{"compound": "tetragonal KPb4LaSe6", "space_group": "No. 141", "system": "temperature: 600, bands: hse06, doping: 19", "method": "Boltzmann transport at a constant relaxation time (r2SCAN's bands fitted to HSE06's, with spin-orbit coupling)", "p-type Seebeck coefficient S (10¹⁹ cm⁻³, 600 K, CRTA) [μV/K]": 360, "hole conductivity effective mass at 600 K and a carrier concentration of 10¹⁹ cm⁻³ [m0]": 0.37, "p-type complexity factor N_v*K* at 600 K and p = 10¹⁹ cm⁻³": 3.2, "maximum p-type power factor at 600 K (τ = 10 fs) [μW/(cm K²)]": 22.5, "doping-optimized p-type power factor along the most favorable axis at 600 K for a 10 fs scattering time [μW/(cm K²)]": 33.5, "best-to-worst-axis S²σ ratio at 600 K, at the hole concentration that maximizes the best-axis S²σ": 63.0}
{"compound": "BiSb3Te6", "space_group": "R-3m", "system": "temperature: 600, bands: hse06, doping: 19", "method": "Boltzmann transport at a constant relaxation time (r2SCAN's bands fitted to HSE06's, with spin-orbit coupling)", "p-type Seebeck coefficient S (10¹⁹ cm⁻³, 600 K, CRTA) [μV/K]": 201, "hole conductivity effective mass at 600 K and a carrier concentration of 10¹⁹ cm⁻³ [m0]": 0.20, "p-type complexity factor N_v*K* at 600 K and p = 10¹⁹ cm⁻³": 8.7, "maximum p-type power factor at 600 K (τ = 10 fs) [μW/(cm K²)]": 39.6, "doping-optimized p-type power factor along the most favorable axis at 600 K for a 10 fs scattering time [μW/(cm K²)]": 44.9, "best-to-worst-axis S²σ ratio at 600 K, at the hole concentration that maximizes the best-axis S²σ": 1.5}